Computed values

DFT (r2SCAN) predicts that SrLa$_2$O$_4$ (space group Pnma) has a highest phonon frequency of 568 cm-1, a highest longitudinal phonon frequency at gamma of 568 cm-1, a mean phonon frequency of 233 cm-1, a Debye temperature of the mean phonon frequency of 448 K, a widest phonon gap of 30 cm-1 and a zero point energy of 43.4 meV/atom.

DFT (r2SCAN) gives Ba$_2$PtHfO$_6$ (space group Fm$\bar{3}$m) (600 K) a frequency below which heat is carried (50%) of 78 cm-1 and a frequency below which heat is carried (90%) of 237 cm-1.

HSE06+SOC predicts that mobile holes (h⁺) in Hg$_2$(H$_4$TeO$_6$)(H$_6$TeO$_6$)·2H$_2$O (space group P$\bar{1}$) has a Seebeck coefficient at 600 K (doping 1e+18 per cm³) of 728 μV/K, a Seebeck coefficient at 600 K (doping 1e+19 per cm³) of 530 μV/K, a Seebeck coefficient at 600 K (doping 1e+20 per cm³) of 332 μV/K and a Seebeck coefficient at 600 K (doping 1e+21 per cm³) of 133 μV/K.

HSE06+SOC gives InP$_3$ (indium triphosphide) (space group R$\bar{3}$m) a undoped carriers of each sign (300 K) of 2.5e+20 per cm³, a undoped carriers of each sign (600 K) of 2.7e+20 per cm³ and a undoped carriers of each sign (900 K) of 3e+20 per cm³.

DFT (r2SCAN) predicts that Pr$_3$Si$_6$N$_{11}$ (space group P4bm) has a refractive indices for light polarised (across c) of 2.285 and a refractive indices for light polarised (along c) of 2.210.

HSE06+SOC predicts that n-type conduction in KInTe$_2$ (space group I4/mcm) has a highest power factor over relaxation time (300 K) of 13 ×10¹⁰ W/(m K² s), a highest power factor over relaxation time (600 K) of 32 ×10¹⁰ W/(m K² s) and a highest power factor over relaxation time (900 K) of 49 ×10¹⁰ W/(m K² s).

r2SCAN+rVV10 predicts that In$_2$SeS$_2$ (space group P$\bar{3}$m1) (remark: has imaginary modes; without LO-TO splitting) has a top optical phonon of 290 cm⁻¹.

DFT (r2SCAN) predicts that CsCdZnF$_6$ (space group Imma) (remark: has imaginary modes; may be too low, without LO-TO splitting) has a highest phonon frequency of 529 cm-1.

r2SCAN+U gives SrMgCo(PO$_4$)$_2$ (space group P$\bar{1}$) a vibrational free energy (50 K) of 85 meV/atom, a vibrational free energy (100 K) of 84 meV/atom, a vibrational free energy (200 K) of 76 meV/atom, a vibrational free energy (298 K) of 61 meV/atom, a vibrational free energy (600 K) of -16 meV/atom and a vibrational free energy (1000 K) of -171 meV/atom.

r2SCAN+SOC predicts that electrons in SrAg2F8 (space group I422) has a Seebeck coefficient at 600 K (doping 1e+18 per cm³) of -799 μV/K, a Seebeck coefficient at 600 K (doping 1e+19 per cm³) of -601 μV/K, a Seebeck coefficient at 600 K (doping 1e+20 per cm³) of -403 μV/K and a Seebeck coefficient at 600 K (doping 1e+21 per cm³) of -206 μV/K.

r2SCAN+SOC gives n-type conduction in ThAu$_2$Si$_2$ (space group I4/mmm) (remark: The undoped crystal's own electrons and holes change the coefficient by 10 μV/K or more up to 10²¹ per cm³ at 300 K, up to 10²¹ at 600 K and up to 10²¹ at 900 K, and the second set's often at heavier doping and lower temperature too. Those values, of which some even have their sign reversed, hang on the overlap, and on giving electrons and holes the same relaxation time. r2SCAN can close a real gap) a Seebeck coefficient at 900 K (doping 1e+18 per cm³) of 3 μV/K, a Seebeck coefficient at 900 K (doping 1e+19 per cm³) of 3 μV/K, a Seebeck coefficient at 900 K (doping 1e+20 per cm³) of 3 μV/K and a Seebeck coefficient at 900 K (doping 1e+21 per cm³) of 4 μV/K.

r2SCAN+rVV10 predicts that ordered Ba$_{0.25}$Ca$_{0.75}$Se (space group P6$_3$/mmc) (300 K) has a frequency below which heat is carried in 100 nm grains (50%) of 82 cm-1 and a frequency below which heat is carried in 100 nm grains (90%) of 130 cm-1.